crystal & space group & case & method & remark & result \\
\hline
gas-phase reaction Al(C2H5)2Br → Al(C2H5) + CH3CH2Br & - & - & r²SCAN-D4//PBE0-D3(BJ) & not checked against measurements & reaction enthalpy at 298 K 336.7 kJ/mol \\
Si$_{0.5}$Ge$_{0.5}$(100)-(2×1):Cl surface (one Cl on each dimer atom) with 3.3 O per nm² then adsorbed & - & reaction O(g) → O(surface), 1.23 nm² surface cell & HSE06//r²SCAN+rVV10 & r2SCAN+rVV10 missed its lab check on metals; a rebuilt layer, which a real surface needn't reach; one random arrangement of the alloy & mean reaction energy (from zero up to this coverage) -6.33 eV \\
bare TiN(100) slab & - & reaction Zr(NMe2)4 → Zr(NMe2)3* + NMe2* (Zr(NMe2)4 = tetrakis(dimethylamido)zirconium), 1.16 nm² supercell, gas pressure 10 Pa & transition-state theory on rev-vdW-DF2//r²SCAN+rVV10 & this method missed its lab check on sticking probabilities; crowded by its periodic images; with estimated vibrations & log10 of the rate constant of the reaction from the adsorbed state in s⁻¹ (250 °C) 2.1 \\
(La, W)-codoped t-HfO$_2$ (P42/nmc) with dopants on 6.25% and 3.12% of cation sites, respectively & - & no applied stress, one SQS realization with cell contents Hf$_{29}$La$_2$WO$_{64}$ & r²SCAN+rVV10 & the tetragonal cell is distorted, and is tetragonal only on average & volume per cation site 33.87 Å³ \\
self-trapped holes (a peroxide at charge +2) in amorphous In-Ga oxide (In:Ga = 3:1) & - & on atoms within a few Å of an O site at the top of the valence band, originally bonded to Ga at 1.90 Å, In at 2.13 Å, In at 2.18 Å & r2SCAN & a learned potential made the glass; not checked against measurements, and a related check on crystals missed; a single hole may be bound too weakly; one site in one model; includes a lasting rearrangement of the glass & effective correlation energy U -0.31 eV \\
the reaction Ru(C2H5)Cp(CO)* → RuCp(CO)* + C2H5* on Ru(10-15) & - & - & RPBE//rev-vdW-DF2 & this method puts whole depositions too far uphill & reaction energy (each species adsorbed separately) -0.83 eV \\
amorphous In-Ga-Zn-O (In:Ga:Zn = 4:2:3) & - & In atom (bonded to 5 O; to 6 O without the defect; 2.52 Å from the defect) at an O vacancy (charge +2; the missing O was bonded to 1 In, 1 Ga and 1 Zn; nearest metals Zn at 2.0 Å, Ga at 2.5 Å, In at 2.5 Å, Zn at 3.2 Å and Ga at 3.6 Å) & LAK on r²SCAN geometries & such values missed their lab check, which had only other elements; a learned potential made the glass & quadrupole coupling C_Q of ¹¹⁵In 197 MHz \\
N$_2$O/Pt(111) & - & - & optB88-vdW//rev-vdW-DF2 & the same calculation in rev-vdW-DF2 missed its lab check on binding energies & harmonic free energy of adsorption at 10 Pa (200 °C) 0.84 eV; harmonic free energy of adsorption at 10 Pa (300 °C) 1.04 eV; harmonic free energy of adsorption at 10 Pa (400 °C) 1.25 eV \\
gas-phase EI fragmentation GeOI + e⁻ → [GeI]⁺ + O + 2e⁻ & - & - & ωB97M-V//ωB97X-D3(BJ) & not checked against measurements & thermochemical threshold energy at 0 K 11.25 eV \\
oxygen interstitial (O_i) in a-In-Ga-Zn-O with In:Ga:Zn = 4:1:1 & - & at a site where it rests at charge 0 as a peroxide ion, with O bonded to Ga at 1.94 Å, Zn at 2.11 Å, In at 2.47 Å, and O bonded to In at 2.25 Å, In at 2.29 Å & HISS & a learned potential made the glass; not checked against measurements, and a related check on crystals missed; one site in one model & transition level below conduction band (0/-2) 1.19 eV; transition level above valence band (0/-2) 1.91 eV \\
amorphous InGaZnO4 of low density (5.24 g/cm³) & - & O atom (bonded to 2 In and 1 Zn; 3.95 Å from the defect) at interstitial H (charge +1; as a hydroxyl; nearest metals Zn at 2.4 Å, Zn at 2.5 Å, In at 2.7 Å, Ga at 3.5 Å and In at 3.6 Å) & r2SCAN & not checked against measurements; a learned potential made the glass; without the cell's charged background, about 0.2 eV higher per unit of positive charge; with the core hole its sign may differ & initial-state O 1s binding-energy shift (relative to its element's mean in the defect-free film) -0.13 eV; initial-state O 1s binding-energy shift (relative to the same atom without the defect) 0.91 eV \\
wurtzite ZnO & P63mc & In on Zn's site next to a vacancy of Zn, charge 0, spin 1/2, about C1 symmetry, nucleus: O with 3 Zn at 2.00 to 2.01 Å, with the most spin & r²SCAN on HSE06 geometries & in a test radical the isotropic part was over 25% off the all-electron value & isotropic ¹⁷O hyperfine coupling a -67.9 MHz; axial ¹⁷O hyperfine coupling b (A∥ = a + 2b) -81.9 MHz \\
bare W(110) versus amorphous HfO2 with 6.7 OH per nm² & - & initial uptake of tetrakis(dimethylamido)hafnium after the inhibitor hexamethyldisilazane (100 Pa; a full layer wherever it stays), precursor at 10 Pa & transition-state theory on optB88-vdW//r²SCAN+rVV10 (no better than guessing on published processes) & r2SCAN+rVV10 missed its lab check on sticking probabilities; first steps on ideal surfaces, not a film's selectivity; one patch of a glass that a learned potential made; the limits are for a further step that takes 1 s or no time; this approach missed its lab check on selectivity & lower limit of log10 of the uptake rate on W(110) over that on HfO2 (150 °C) -7.1; lower limit of log10 of the uptake rate on W(110) over that on HfO2 (250 °C) -5.7; upper limit of log10 of the uptake rate on W(110) over that on HfO2 (150 °C) 5.2; upper limit of log10 of the uptake rate on W(110) over that on HfO2 (250 °C) 4.0 \\
a single Cu adatom on Pd(111) & - & - & transition-state theory on PBEsol & the same calculation in r2SCAN+rVV10 missed its lab check on barriers; only a scale, as the barrier is under 3 kT & rate per path of hopping in the easiest direction (250 °C) 1.3e+11 s⁻¹; rate per path of hopping in the easiest direction (400 °C) 2.5e+11 s⁻¹ \\
(101) surface of α-cristobalite SiO$_2$ with 4.9 Q³ silanols/nm² & - & band of the N-H stretch of NH bonded to Hf and N (one mode per cell) at the reacting site after the step O-HfCl3* + N2H4 → O-HfCl2(NHNH2)* + HCl (earlier: HfCl4 binds at O-H and loses Cl as HCl), cell area 1.6 nm² & PBEsol & not checked against measurements; the product may have lower forms & infrared intensity (per cell, field normal to the surface) 4.4 km/mol \\
single Rh adatom on uncoated InAs(110) & - & - & r²SCAN+rVV10 & the adatom is metastable, as it's lower once it enters or rearranges the surface; it lies within the top layers, so is no ordinary adatom & distance to the nearest In atom (at its lowest site) 2.59 Å; height above the clean surface's outermost atom (at its lowest site) -0.63 Å; Bader charge (at its lowest site) -0.25 e; magnitude of its Hirshfeld spin moment (at its lowest site) 0.59 μB \\
alpha-Al$_2$O$_3$ & R-3c & vanadium substitutional on Al, defect conc. 1E20/cm3, q = -1, 3 unpaired e⁻, directional avg., excl. free-carrier scattering & r²SCAN + T-matrix and Boltzmann transport & this method missed its lab check on dopants that give free carriers; the defect's scattering is probably a little low; leaves out scattering by the defect's spin or reorientation & lattice thermal conductivity at 300 K (with only the defect's force-constant change) 36.4 W/(m K) \\
alpha-Ga$_2$O$_3$ & - & W$_{\mathrm{i}}$ defect & DD-RSH-CAM & a lower state may be missing; spin-orbit coupling matters here, and is left out; less sure for a partly filled d or f shell; the host's gap may be too wide; this method missed its lab check & transition level above valence band (+3/+2) 4.01 eV; transition level below conduction band (+3/+2) 1.89 eV \\
wurtzite AlN co-doped with B (4.17% of cation sites) and La (4.17% of cation sites) & - & no applied stress, one SQS realization with cell contents Al$_{44}$B$_2$La$_2$N$_{48}$ & r²SCAN+rVV10 & - & effective coordination number of N 3.8; mean bond length of N 1.879 Å \\
atomic O adsorbed on hydroxylated bixbyite Y2O3(111), with 3.1 bridging OH per nm² & - & coverage 0.52 per nm² & HSE06-D3//r²SCAN+rVV10 & not checked against measurements; a bond of the surface opens & adsorption energy (negative if bound) -2.84 eV; adsorption energy (against half a free O2 molecule) -0.13 eV \\
gas-phase reaction Si2Cl6 + H2O → Si(SiCl3)Cl2(OH) + HCl & - & - & ωB97M(2)//PBE0-D3(BJ) & - & reaction enthalpy at 298 K -14.5 kJ/mol \\
gaseous Pt(PF3)2 & - & - & PBE0-D3(BJ) & - & Pt-P distance (centre to ligand) 2.187 Å; intrinsic atomic orbital charge on the central Pt -0.40 e; Bader charge on the central Pt -0.32 e \\
gas-phase dissociative ionization e⁻ + GeMe2(OH)2 → GeMe2(OH) + OH⁺ + 2 e⁻ & - & - & r²SCAN-D4//ωB97X-D3(BJ) & not checked against measurements & thermochemical threshold energy at 0 K 17.42 eV \\
wurtzite GaN with 50% In on the cation sublattice & - & unstressed, one Ga$_{24}$In$_{24}$N$_{48}$ SQS, uniform polarity inversion across the flat-layer hexagonal state & r²SCAN+rVV10 & - & volume per cation site (at the transition state) 25.83 Å³; c/a ratio (at the transition state) 1.375; calculated band gap (at the transition state) 0.9 eV \\
reaction Mo(N(CH3)2)(NH3)* → Mo(N(CH3)2)* + NH3* on Mo/N-terminated β-Mo2N(001) & - & - & rev-vdW-DF2 & - & Mo-N distance in the transition state (breaking bond) 2.96 Å; magnitude of the transition state's imaginary frequency (rigid slab) 47 cm-1; net Bader charge on the adsorbate in the transition state -0.23 e; zero-point correction to the forward barrier -0.04 eV \\
sinoite (Si$_2$ON$_2$) & - & Cu$_{\mathrm{Si}}$ defect & HSE06 & less sure for a partly filled d or f shell; the host's gap may be too narrow; this method missed its lab check & transition level above valence band (+1/0) 0.57 eV; transition level below conduction band (+1/0) 6.02 eV; transition level above valence band (0/-1) 1.14 eV; transition level below conduction band (0/-1) 5.46 eV; transition level above valence band (-1/-2) 2.61 eV; transition level below conduction band (-1/-2) 3.99 eV \\
isolated slab with 8 metal-atom layers built from bulk ferroelectric Pca21 ZrO$_2$ in the (111) orientation & - & bulk P ∥ c, clean slab & r²SCAN+rVV10 & not checked against measurements; the k-mesh can miss a band edge & ionisation energy (polarization's positive face) 4.62 eV; ionisation energy (polarization's negative face) 7.17 eV; electron affinity (polarization's positive face) 2.85 eV; electron affinity (polarization's negative face) 5.40 eV; calculated band gap (counting any surface states) 1.8 eV \\
Si & Fd-3m & ordered alloy with As substituting for 1 of 32 Si atoms, charge-neutral Si$_{31}$As cell with I-43m symmetry, under [111] uniaxial tensile stress, remaining stresses zero & r2SCAN & run without spin, though a magnetic state lies lower at the highest stress & transverse strain (along [1-10], at 1% tensile strain) -0.2 %; transverse strain (along [1-10], at 2.5% tensile strain) -0.5 %; transverse strain (along [1-10], at 5% tensile strain) -0.9 %; transverse strain (along [1-10], at 7.5% tensile strain) -1.2 %; transverse strain (along [1-10], at 10% tensile strain) -1.4 %; transverse strain (along [1-10], at 12.5% tensile strain) -1.6 % \\
substitutional defect N_S in an unsupported 1T-PtS$_2$ sheet one monolayer thick & - & - & rev-vdW-DF2 & a lower bound, as the guest's own compounds aren't counted; not checked against measurements & formation energy when neutral (Pt-rich, with N from N2 gas) 2.49 eV; formation energy when neutral (S-rich, with N from N2 gas) 2.98 eV \\
single gas-phase pair of neutral Cl and I atoms & - & classical trajectories on the repulsive branch of the lowest potential curve found, Cl impinging on stationary I, laboratory impact energy & scalar-relativistic r²SCAN & not checked against measurements & nuclear stopping cross section (at 128 eV) 205 eV Å²; nuclear stopping cross section (at 384 eV) 368 eV Å²; nuclear stopping cross section (at 1279 eV) 611 eV Å²; nuclear stopping cross section (at 3838 eV) 881 eV Å² \\
rutile TiO$_2$/ZrO$_2$ (101) superlattice & - & alternating 1 and 1 cation planes, zero stress, space group Pc, ideal rutile axes & LDA & not checked against measurements & lattice constant a 4.658 Å; lattice constant b 4.711 Å; lattice constant c 3.084 Å; volume per formula unit 33.83 Å³; largest deviation of a cell angle from 90° 0.3 degrees \\
Cl on O's site in amorphous In-Zn oxide (In:Zn = 1:2) & - & at an O site originally bonded to Zn at 1.87 Å, Zn at 1.89 Å, In at 2.13 Å, Fermi level at the conduction band minimum, against ½Cl2 and ½O2 & DD-PBE0 & a learned potential made the glass; not checked against measurements; one site in one model & formation energy (charge +1) 0.95 eV \\